Calculated properties

Formula & Space group & System & Theory & Remark & γ$_{surf}$ [J m⁻²] \\
\hline
BaMg2AuZn & I4mm & (100) surface, 6.7 Å film & MS1 & doubtful: it includes the strain energy of another functional's geometry & 0.71 \\
TlCuHfS$_{3}$ (110) surface & Cmcm, orthorhombic & 3.5 Å thick & PET-OMAD-S (machine-learned potential) & - & 0.83 \\
Cu2Sb-type MnAlGe (100) surface & - & 9.6 Å thick & PET-OMat-S (machine-learned potential) & - & 1.34 \\
MoIr$_{2}$Co (100) surface & I4/mmm, tetragonal & 7.6 Å thick & r2SCAN & - & 3.23 \\
Nb$_{2}$TiC$_{3}$ (010) surface & C2/m, monoclinic & 9.3 Å thick & PBEsol & - & 3.58 \\
Fe$_{3}$Ga$_{2}$ (10-11) surface & R-3m, rhombohedral & 4.2 Å thick & MACE-MPA-0 (machine-learned potential) & - & 1.39 \\
HgGa$_{4}$Sb$_{4}$Te (11-20) surface & R3m, rhombohedral & 4.4 Å thick & HSE06 & - & 0.33 \\
FeCoNi4 & Pmm2 & (110) surface, 6.0 Å film & r2SCAN+rVV10 & doubtful: it includes the strain energy of another functional's geometry & 2.51 \\
TiCoNiZn (110) surface & F-43m, cubic & 4.1 Å thick & LDA & doubtful: it includes the strain energy of another functional's geometry & 2.17 \\
KRh$_{2}$P$_{2}$ (101) surface & I4/mmm, tetragonal & 11.1 Å thick & r2SCAN & - & 1.03 \\
Mg3ZnAl & C2/m & (110) surface, 12.5 Å film & PBEsol & - & 0.77 \\
WMo$_{2}$Si$_{6}$ (001) surface & Fmmm, orthorhombic & 13.6 Å thick & SG4 & doubtful: it includes the strain energy of another functional's geometry & 2.56 \\
ordered PbSn$_{2}$S$_{1.5}$Se$_{1.5}$ (110) surface & P2/m, monoclinic & 7.2 Å thick & vdW-DF2 & doubtful: it includes the strain energy of another functional's geometry & 0.28 \\
TaNb$_{2}$Mo$_{3}$ (101) surface & P4/mmm, tetragonal & 6.1 Å thick & r2SCAN & - & 3.19 \\
ordered InTe$_{0.5}$Se$_{0.5}$ (11-20) surface & R-3m, rhombohedral & 6.4 Å thick & LDA & doubtful: it includes the strain energy of another functional's geometry & 0.50 \\
Ti$_{2}$NbCN$_{2}$ (110) surface & I4mm, tetragonal & 8.6 Å thick & HSE12+SOC & doubtful: it includes the strain energy of another functional's geometry & 1.55 \\
Cs$_{3}$AuO (10-10) surface & P6$_{3}$/mmc, hexagonal & 6.7 Å thick & vdW-DF3-opt1 & doubtful: it includes the strain energy of another functional's geometry & 0.15 \\
RbCu$_{2}$I$_{3}$ (100) surface & Pnma, orthorhombic & 13.9 Å thick & HSE12s & doubtful: it includes the strain energy of another functional's geometry & 0.06 \\
VOF (001) surface & P4$_{1}$2$_{1}$2, tetragonal & 9.1 Å thick & r2SCAN+D3(BJ)-ATM & - & 1.64 \\
MgYSc (001) surface & P4/nmm, tetragonal & 13.8 Å thick & PET-MAD-S 1.6 (machine-learned potential) & - & 1.27 \\
RuRh$_{3}$ (111) surface & Pm-3m, cubic & 8.7 Å thick & optB88-vdW & doubtful: it includes the strain energy of another functional's geometry & 2.38 \\
CaSc$_{2}$Pt$_{3}$ (110) surface & P4/mmm, tetragonal & 9.2 Å thick & MS-B86bl & doubtful: it includes the strain energy of another functional's geometry & 1.05 \\
BaIrIn$_{2}$ (001) surface & Cmcm, orthorhombic & 4.0 Å thick & PBEsol & - & 0.93 \\
Zr2N2O & C2/m & (100) surface, 15.6 Å film & r2SCAN & - & 1.67 \\